polar Pca2₁ HfO2 containing Ca on 9.38% of cation sites together with compensating O-site vacancies on 4.69% of O sites, fully relaxed, single Hf29Ca3O61 SQS / r²SCAN+rVV10 (remark: the polar phase is strongly distorted; a more distorted form of the stress-free polar phase is lower) / volume per cation site 33.51 Å³ / d_polar, anion average, referenced to fluorite sites 0.185 Å
the reaction Co(iPr-dad)2* → Co(iPr-dad)* + iPr-dad* on Al/Co-terminated CoAl(110), iPr-dad: 1,4-diisopropyl-1,4-diazabutadiene / RPBE//rev-vdW-DF2 (remark: DFT didn't follow the whole path; the reactant is unbound in this method, so this means little) / E_TS − E_IS, with the adsorbed reactant as initial state 0.01 eV
amorphous indium gallium zinc oxide with an atomic ratio of In:Ga:Zn = 2:1:1, O atom (of a hydroxyl; neighbours Zn at 2.00 Å (which has 5 O), In at 2.18 Å (6 O), In at 2.25 Å (6 O); H at 1.007 Å; 1.01 Å from the defect) at interstitial H (charge +1; as a hydroxyl; nearest metals Ga at 2.4 Å, In at 2.5 Å, Zn at 2.6 Å, In at 2.6 Å and Zn at 3.0 Å) / LAK on r²SCAN geometries (remark: such values missed their lab check; a learned potential made the glass) / NQCC C_Q for ¹⁷O -4.25 MHz / η (EFG) 0.29
two-dimensional NbOCl2 monolayer with the NbOI2-type lattice, at +2% strain along the metal-oxygen chain axis with the other axis held, relaxed from a polar start / r2SCAN (remark: not checked against measurements) / 2D stress along the metal-oxygen chain axis (positive if tensile) 1.83 N/m / 2D stress along the halogen-bridged axis (positive if tensile) 0.12 N/m
the reaction Ru(chd)(CO)3* + O* → Ru(cyclo[CH2CHCHCHCHCH])(CO)3* + OH* on Ru(0001) precovered with 7.5 O per nm², 1.59 nm² cell, chd: 1,3-cyclohexadiene / r²SCAN+rVV10//rev-vdW-DF2 (remark: the same calculation in rev-vdW-DF2 missed its lab check on clean surfaces' barriers) / activation barrier with respect to the separately adsorbed reactants 1.53 eV
the reaction Al(N(CH3)2)2* → Al(N(CH3)2)* + N(CH3)2* on Al/Rh-terminated RhAl(110) / rev-vdW-DF2 / length of the breaking Al-N bond in the transition state 2.64 Å / imaginary frequency of the transition state (magnitude, rigid slab) 158 1/cm / net atomic Bader charges summed over the adsorbate in the transition state 0.41 e / ΔZPE‡ (forward) -0.06 eV
the gas-phase dissociative ionization e⁻ + WO2Br → WOBr + O⁺ + 2 e⁻ / r²SCAN-D4//ωB97X-D3(BJ) (remark: not checked against measurements) / thermochemical threshold E_th(0 K) 21.01 eV
a-Ga2O3, Ga atom (bonded to 4 O; 3.78 Å from the defect) at interstitial H (charge -1; as a hydroxyl; nearest metals Ga at 2.4 Å, Ga at 2.7 Å, Ga at 2.8 Å, Ga at 2.9 Å and Ga at 3.1 Å) / LAK on r²SCAN geometries (remark: such values missed their lab check; a learned potential made the glass; metals trap two of the electrons, and in HSE06 such forms are almost never as stable as charge +1) / nuclear quadrupole coupling constant C_Q of ⁷¹Ga -12.2 MHz
amorphous SiO2 slab bearing 4.1 surface Si-CH3 groups per nm², reaction HfCl4 → HfCl3* + Cl* (opening one of the surface's Si-O bonds), 10 Pa gas pressure, 1.45 nm² cell / transition-state theory on rev-vdW-DF2//r²SCAN+rVV10 (remark: this method missed its lab check on sticking probabilities; an unconfirmed saddle; may include the release of crowding strain; one patch of a glass that a learned potential made; the slab may have a lower form; with estimated vibrations) / activation energy of the reaction from the adsorbed state, from the local Arrhenius slope at 250 °C 1.82 eV / log10 of the rate constant from the adsorbed state in s⁻¹ at 250 °C -4.3 / decadic logarithm of the reverse reaction rate constant, k in s⁻¹, at 250 °C -9.7 / log10 of the reactive sticking coefficient at 250 °C -14.8
fragmentation of an isolated Sn(SH)4 molecule into Sn(SH)3⁻ and SH upon electron attachment / ωB97M-V//ωB97X-D3(BJ) (remark: not checked against measurements) / thermochemical threshold E_th(0 K) -0.25 eV
Rb2Zn5Sb4 in Cmcm, geometry optimized at the r²SCAN level, axis convention b < a < c / r²SCAN + SOC (remark: without dispersion, so weakly bound layers or chains may lie too far apart; its Fermi surface is small, so slight doping could change this greatly; it has a gap, or nearly one, in some functional, so may be no metal) / ballistic conductance per unit area across the (111) plane 0.0198 ×10¹⁵ S/m²
bare Pt(111) slab, reaction MoCp2H2 → C10H11Mo* + H* (by C-H scission; MoCp2H2 = bis(cyclopentadienyl)dihydridomolybdenum), 1.07 nm² surface unit cell / r²SCAN+rVV10 (remark: its electronic state is in doubt) / d_TS(C–H) of the bond cleaved in the reaction 1.13 Å / lower bound on ν_imag of the transition state 49 1/cm
Ba-substituted m-phase HfO2 (P21/c) with a Ba cation fraction of 3.12% and a compensating O-vacancy fraction of 1.56%, in-plane lattice fixed to the polar phase's (001) plane at -1% biaxial strain, most stable orientation of this phase, one Hf31BaO63 special quasirandom structure / LDA (remark: not checked against measurements) / ΔE relative to the polar Pca2_1 film -25.3 meV per formula unit
gaseous CF3CHFCF3, name: 1,1,1,2,3,3,3-heptafluoropropane / r²SCAN-D4//ωB97X-D3(BJ) (remark: this method's mean absolute error is over its lab check's limit) / vertical IE 12.66 eV
interstitial O in a stack of amorphous Al2O3 between Mo(110) electrodes with 6.2 more O per nm², 1.1 Å from the electrode's outer plane at interface 2, 8.9×10¹³ per cm² / PBEsol (remark: one site in one model; only its sign was checked against measurements) / ΔΦ_B,n (> 0 when the effective work function increases) 0.38 eV
Co(CO)(NO)* dissociation into Co(CO)* and NO* on the Co/Si-terminated CoSi(100) surface / RPBE//rev-vdW-DF2 (remark: this method puts whole depositions too far uphill) / ΔE of reaction with adsorbates at infinite separation 0.47 eV
amorphous In-Ga-Zn oxide (In:Ga:Zn = 1:2:1), Ga atom (bonded to 4 O; 3.24 Å from the defect) at an O vacancy (charge +2; the missing O was bonded to 2 Ga and 1 Zn; nearest metals Zn at 2.2 Å, Ga at 2.3 Å, Ga at 2.3 Å, Ga at 3.0 Å and Ga at 3.2 Å) / r2SCAN (remark: not checked against measurements; a learned potential made the glass; without the cell's charged background, about 0.2 eV higher per unit of positive charge; with the core hole its sign may differ) / initial-state Ga 1s binding energy relative to the average for gallium in the defect-free film 0.10 eV / initial-state gallium 1s core-electron binding energy minus that of the same atom without the defect 0.19 eV
baddeleyite-type HfO2, Y dopant on a Hf site (Y_Hf), charge 0, spin 1/2, about C1 symmetry, nucleus: O with 2 Hf at 2.14 to 2.16 Å and 1 Y at 2.37 Å, with the most spin / r²SCAN on HSE06 geometries (remark: a lower, rearranged state exists) / electric quadrupole interaction constant eQV_zz/h of O-17 -11.3 MHz / net unpaired spin inside the atomic Voronoi polyhedron 0.642 electrons
fcc Co, Mo on a lattice site (Mo_Co) / PBEsol (remark: the same calculation in RPBE missed its lab check) / Ω_rel 2.6 Å³ / slope of the defect formation energy versus biaxial strain in the (111) plane (tensile positive) -56 meV/% / dE_f/dε (uniaxial stress ∥ [100], tensile ε > 0) -10 meV/%
Ru adatom on free-standing O-doped 1H-MoSe2 monolayer (one upper-face Se replaced by O) / rev-vdW-DF2 on r²SCAN+rVV10 geometries (remark: not checked against measurements; assumes that the spin changes freely) / energy barrier for passing through the monolayer from its lowest-energy site 1.40 eV
the reaction cyclo[CH(SiH3)CHCHCHCH]* → cyclo[CH(SiH2)CHCHCHCH]* + H* on Si/Ti-terminated C54-TiSi2(131) (axes a < b < c) / optB88-vdW//rev-vdW-DF2 (remark: not checked against measurements; an adsorbate has partly split) / ΔE of reaction with adsorbates at infinite separation -0.01 eV
P-4m2 Si3Ge doped with 1.5×10²¹ cm⁻³ B (4.17% of the Si sites), ordered alloy, periodic array of neutral dopants, site beside 4 Si, at the undoped r2SCAN lattice, site symmetry -42m, no spin-orbit coupling / HSE06 on r²SCAN geometries (remark: this method missed its lab check; another form is close in energy, and other methods may prefer it) / computed Δ(E_C − E_V) of the pristine host with the same density p of jellium-compensated holes -0.002 eV / m*_opt (undoped host + jellium, same hole concentration) 0.374 mₑ / unscreened plasma energy of the pristine host with as many holes and a uniform compensating background charge 2.36 eV
a-InGaZnO4, H atom (of a hydroxyl; nearest O at 0.988 and 1.82 Å; its O has Ga at 1.98 Å (which has 5 O), In at 2.14 Å (6 O)) at interstitial H (charge -1; as a hydroxyl; nearest metals Ga at 2.5 Å, In at 2.6 Å, Zn at 2.8 Å, Zn at 2.9 Å and In at 3.1 Å) / r2SCAN (remark: such values missed their lab check, which had only other elements; a learned potential made the glass; it may ionize in a larger cell; metals trap two of the electrons, and in HSE06 such forms are almost never as stable as charge +1) / quadrupolar coupling C_Q(²H) 0.223 MHz / η (EFG) 0.08
w-AlN:In with In at 16.7% of cation sites, (0001) film, 0% epitaxial strain, one Al40In8N48 SQS supercell, single-domain state / r2SCAN (remark: not checked against measurements) / e33 1.32 C/m² / e31 -0.57 C/m² / e15 -0.34 C/m² / effective piezoelectric stress coefficient e31,f of a clamped film -0.95 C/m²